rev-vdW-DF2 gives CH₃C(CH)CH₂ on N-terminated ε-TaN(101̄1) a net Bader charge on the adsorbate of -1.38 e, a work function change on adsorption (one adsorbate per 1.12 nm²) of -0.02 eV and a highest harmonic wavenumber of the adsorbate of 3048 cm-1.
rev-vdW-DF2 predicts that MoCl₅ on the (321) surface of molybdenum precovered with 10.8 oxygen atoms per nm² (surface cell area 1.11 nm²) (remark: the layer rearranges into a higher form than its reference, and a lower one may exist; an adsorbed state may be short-lived; it may split as it lands) has a net Bader charge on the adsorbate of -1.12 e, a work function change on adsorption of 0.81 eV and a highest harmonic wavenumber of the adsorbate of 352 cm-1.
rev-vdW-DF2 predicts that CCHCHC(C)CHC* on Ru(0001) has a net Bader charge on the adsorbate of -1.60 e, a work function change on adsorption (one adsorbate per 1.02 nm²) of -0.42 eV and a highest harmonic wavenumber of the adsorbate of 3051 cm-1.
rev-vdW-DF2 gives Pt(CH3) adsorbed on Si-terminated PtSi(011) (axes b < a < c) a net Bader charge on the adsorbate of -0.78 e, a work function change on adsorption (one adsorbate per 1.58 nm²) of -0.04 eV and a highest harmonic wavenumber of the adsorbate of 3028 cm-1.
r2SCAN+rVV10 predicts that acetylacetone (enol) adsorbed on bare InP(110) (coverage 0.68 per nm², intact) has a net Bader charge on the adsorbate of -0.02 e and a vacuum level shift on adsorption of -0.98 eV.
rev-vdW-DF2 gives Rh(cyclo[CCHCHCHCH])(cod) adsorbed on Rh(111) (cod: 1,5-cyclooctadiene) a net Bader charge on the adsorbate of 0.02 e, a work function change on adsorption (one adsorbate per 1.57 nm²) of -1.25 eV and a highest harmonic wavenumber of the adsorbate of 3095 cm-1.
r2SCAN+rVV10 predicts that atomic H adsorbed on amorphous SiO2 with 4.1 Si-CH3 per nm² (θ = 0.69 nm⁻²) (remark: one small patch, and a learned potential made the glass; at best metastable, as a reacted form is lower in r2SCAN+rVV10) has a net Bader charge on the adsorbate of 0.01 e, a vacuum level shift on adsorption of 0.01 eV and a magnitude of the adsorbate's Hirshfeld spin moment of 0.84 μB.
rev-vdW-DF2 predicts that Ti(cyclo[CCHCHCHCH]) adsorbed on Al-terminated γ-TiAl(110) has a net Bader charge on the adsorbate of -0.29 e, a work function change on adsorption (one adsorbate per 1.37 nm²) of -0.10 eV and a highest harmonic wavenumber of the adsorbate of 3129 cm-1.